Calculations on rhombohedral BaTi2ZrO6 in R32 (at 6 GPa) with BLYP yield a total magnetic moment per atom of 0.16 μ_B/atom.
With revTPSS, we obtain for trigonal Li2FeO2 in P-3m1 (at the lattice parameters of Li2MnO2) a total magnetic moment per atom of 0.80 μ_B/atom.
Calculations on TiFeH2 in Pmma with DFT-PBE yield a total magnetic moment per atom of 0.28 μ_B/atom.
With DFT-PBE, we obtain for hexagonal CuFeP in P-62m (at 2 GPa) a total magnetic moment per atom of 0.62 μ_B/atom.
Calculations on B20 manganese silicide in P2_13 (biaxial ε∥ = -0.75%, (001) plane) with DFT-PBEsol yield a total magnetic moment per atom of 0.44 μ_B/atom. Measurements on unstrained MnSi (P213) find a saturation moment per atom of 0.2 μB (magnetization measurement).
Calculations on monoclinic HfTi2VO8 in P2 (biaxial ε∥ = -0.8%, (010) plane) with DFT-HSE06 yield a total magnetic moment per atom of 0.08 μ_B/atom.
With DFT-PBE, we obtain for cubic Lu2Mn21C6 in Fm-3m a total magnetic moment per atom of 0.65 μ_B/atom.
Calculations on Li2V6TlO12 in P-3 with PBE+U yield a total magnetic moment per atom of 0.43 μ_B/atom.